First-principles data

formula, symmetry, case, method, remark, result
rhodium (Rh), Fm-3m, "Zn randomly substituted for Rh, 5.8 defects per 100 lattice sites, static lattice, directionally averaged", LDA + Kubo-Greenwood on PBEsol geometries, -, electrical resistivity in the T → 0 limit 18.4 μΩ cm; ratio of residual resistivity ρ0 to defect content 3.2 μΩ cm per % of sites
iridium (Ir), Fm-3m, "Cu randomly substituted for Ir, 5.8 defects per 100 lattice sites, static lattice, directionally averaged", r2SCAN + Kubo-Greenwood on PBEsol geometries, -, electrical resistivity in the T → 0 limit 21.3 μΩ cm; ratio of residual resistivity ρ0 to defect content 3.7 μΩ cm per % of sites
RuAl, Pm-3m, "randomly placed Pd atoms on Ru sites, 2.8 per 100 lattice sites, or 6% of the Ru sites, atoms at rest, averaged over directions", PBEsol + Kubo-Greenwood, -, electrical resistivity in the T → 0 limit 5.9 μΩ cm; ratio of residual resistivity ρ0 to defect content 2.1 μΩ cm per % of sites
Al3Ti, I4/mmm, "antisite disorder, D022 structure, long-range order parameter 0.00, where 1 is ordered and 0 random, begun with parallel moments, atoms at rest, averaged over directions, two spin channels in parallel", r2SCAN + Kubo-Greenwood on PBEsol geometries, "not checked against measurements; spin mixing could raise it; a cell changed shape, which a film might not allow; this functional tends to overestimate metals' moments; relaxed without spin", electrical resistivity in the T → 0 limit 116 μΩ cm
Cu, Fm-3m, "randomly placed Ar atoms on Cu sites, 2.9 per 100 lattice sites, atoms at rest, averaged over directions", LDA + Kubo-Greenwood on PBEsol geometries, "the lattice partly rebuilt itself on relaxing; a cell changed shape, which a film might not allow", electrical resistivity in the T → 0 limit 14.4 μΩ cm; ratio of residual resistivity ρ0 to defect content 5.0 μΩ cm per % of sites
IrAl, Pm-3m, "N atoms dispersed at random in the lattice interstices, 11.8 per 100 host sites, initial site from a DFT search, static lattice, directionally averaged", r2SCAN + Kubo-Greenwood on PBEsol geometries, "not checked against measurements; spin-orbit coupling, which is left out, would probably raise it; the interstitials may not be on their most stable site; another site could change it twofold or more; many interstitials left their starting site; not fully relaxed", electrical resistivity in the T → 0 limit 195 μΩ cm; ratio of residual resistivity ρ0 to defect content 17 μΩ cm per % of sites
Ru, P63/mmc, "randomly placed Cl atoms on Ru sites, 3.1 per 100 lattice sites, atoms at rest, averaged over directions", PBEsol + Kubo-Greenwood, -, electrical resistivity in the T → 0 limit 27.6 μΩ cm; ratio of residual resistivity ρ0 to defect content 8.8 μΩ cm per % of sites
Zr4Al3, P6/mmm, "chemical (antisite) disorder, LRO parameter 0.75, ordered = 1, random = 0, no phonons, orientation-averaged", LDA + Kubo-Greenwood on PBEsol geometries, not checked against measurements, electrical resistivity in the T → 0 limit 148 μΩ cm
a-Ru30Si45O25, -, "generated by the melt-quench method, ionic motion neglected", PBEsol + Kubo-Greenwood, "the same calculation in r2SCAN missed its lab check on glasses; the true value may be far higher, owing to localization; glasses richer in Si come out far too low; its elements have begun to separate, so it may depend on the cell's size; a learned potential made the glass", residual (temperature-independent) part of the resistivity 747 μΩ cm
aluminum (Al), Fm-3m, "Mo randomly substituted for Al, 12.0 defects per 100 lattice sites, static lattice, directionally averaged", PBEsol + Kubo-Greenwood, -, electrical resistivity in the T → 0 limit 97.3 μΩ cm; ratio of residual resistivity ρ0 to defect content 8.1 μΩ cm per % of sites
titanium disilicide (TiSi2), Fddd, "Ir randomly substituted for Ti, concentration 36% on the titanium sublattice, 11.9 per 100 sites overall, frozen ions, orientationally averaged", r2SCAN + Kubo-Greenwood on PBEsol geometries, "a cell changed shape, which a film might not allow", electrical resistivity in the T → 0 limit 286 μΩ cm; ratio of residual resistivity ρ0 to defect content 24 μΩ cm per % of sites
zirconium nitride (ZrN), Fm-3m, "Si randomly substituted for Zr, concentration 12% on the zirconium sublattice, 5.8 per 100 sites overall, frozen ions, orientationally averaged", r2SCAN + Kubo-Greenwood on PBEsol geometries, -, electrical resistivity in the T → 0 limit 70.2 μΩ cm; ratio of residual resistivity ρ0 to defect content 12 μΩ cm per % of sites
molybdenum (Mo), Im-3m, "Rh randomly substituted for Mo, 3.0 defects per 100 lattice sites, static lattice, directionally averaged", LDA + Kubo-Greenwood on PBEsol geometries, -, electrical resistivity in the T → 0 limit 15.6 μΩ cm; ratio of residual resistivity ρ0 to defect content 5.2 μΩ cm per % of sites